β-silicon nitride, Mg–Si defect pair ($\mathrm{Mg_{Si}}$–$\mathrm{Si_{N}}$), charge +3, on the N site with 3 Si at 1.73 to 1.74 Å, atom: N with 4 Si at 1.84 to 1.90 Å, 4.5 Å from the defect / DFT (r2SCAN) (remark: the vacancy's electrons may be shared out unevenly) / ground-state partial charge on nitrogen from Bader analysis -2.34 e / Δq$_{Bader}$(N) relative to the pristine bulk -0.03 e
clean AlN(10$\bar{1}$0) slab, N atom (bonded to 2 H and N, and to Al of the surface; donating an H bond to N; one of 2 alike) of intact adsorbed N2H4, coverage 1.08 per nm² / r2SCAN on r2SCAN+rVV10 geometries / initial-state Bader charge of N (no core hole) -1.00 e / N Bader charge (core-hole state, incl. hole charge) -1.03 e / Bader electrons gained by the adsorbate upon core-hole creation (overestimates the charge transfer) 0.30
amine-functionalized monoclinic HfO$_2$(001) bearing 3.8 bridging NH$_2$ and 3.8 bridging OH groups per square nanometer, surface N atom (bonded to 2 H and Hf, and to O of the adsorbate; donating an H bond to O; 0.8 Å above the adsorbate-free surface's top heavy atom) beside intact adsorbed O3, coverage 0.95 per nm² / r2SCAN on r2SCAN+rVV10 geometries (remark: the surface is metastable, as it has a lower form; at best metastable, as a reacted form is lower; a bond of the surface opens) / initial-state Bader charge of N (no core hole) -0.76 e / N Bader charge (core-hole state, incl. hole charge) -0.90 e